Simulation summary

| formula | space group | system | functional | remark | result |
|---|---|---|---|---|---|
| ErHOSe | #11 | - | G₀W₀@r2SCAN | 4f levels left out | computed E_g,dir − E_g (G0W0, no excitonic effects) 0.71 eV |
| AuInO₂(011̄2) slab | #166 | - | r²SCAN | - | valence band maximum below the vacuum level 5.20 eV |
| SrMgP2O7 | P21/c | - | r²SCAN | - | density 3.39 g/cc; formation energy ΔE_cp relative to the most competing phases 0 meV/atom; atomization energy per atom 5.65 eV atom⁻¹ |
| stannite BeCu₂S₄Sn(112) slab | - | - | r²SCAN | may be polar | E_surf 0.51 J/m2 |
| CsBiHgTe3 | Cmcm | - | r2SCAN+rVV10 | - | modulus of elasticity in shear 14 GPa; Young modulus 35 GPa |
| ordered In₀.₅Al₀.₅Sb | #115 | neutral In vacancy, In-rich regime | r2SCAN+rVV10 | - | formation energy 2.81 eV |
| ordered ZnTe₀.₂₅Se₀.₇₅ | #121 | - | HSE06 with spin-orbit coupling | - | computed band-gap energy 2.10 eV |
| BeSnP2 | I-42d | V on Sn's site | r2SCAN, against HSE06's band edges | - | donor ionization energy ΔE_D from the conduction band edge 1.61 eV; acceptor level above the VBM 0.47 eV; energy separation between the deepest defect level and the nearest band edge 0.47 eV |
| Cs₂O₃Zr | #63 | - | r²SCAN | - | stabilisation energy of the self-trapped hole relative to the delocalised hole 0.74 eV; self-trapped hole (STH) level above E_v 2.14 eV; O-centered hole polaron level depth 2.14 eV |
| Ba3ZnGe2 | Pnma | - | r²SCAN | - | average volume per atom 34.2 A^3/atom |
| Sr7CaTi6Ir2O24 | P2 | - | HSE | - | net magnetic moment μ 0.00 μB per atom |
| CaCo₄CsP₄ | #123 | - | r²SCAN | - | elongation of the Wulff shape 1; flatness of the crystal's equilibrium form 2.855; percentage area of the main crystallographic form in the equilibrium habit 55 %; ⟨γ⟩_Wulff 0.65 J/m2; 5 nm particle formation energy -0.582 eV atom⁻¹; sphericity (Wulff construction) 0.77 |
| Al₂₄Ca₁₆Cr₃NbO₆₄ | #82 | - | r²SCAN | - | maximum atomic magnetic moment μ_max 0.07 Bohr magnetons; volume magnetization μ_0M 0.01 T; absolute spin polarisation at the Fermi level 65 %; E(lowest non-FM order) − E(FM) 23 meV per magnetic atom |
| LiUNbO6 | P21/c | (100) surface | r²SCAN | - | E_surf 0.31 J/m2 |
| InPt₂Y₂ | #127 | neutral Y vacancy | r²SCAN | - | vacancy-induced change in total magnetic moment 0.00 Bohr magnetons |
| BiPbSbZn | #160 | - | r2SCAN+rVV10 | - | modulus of elasticity in shear 15 GPa; Young modulus 39 GPa |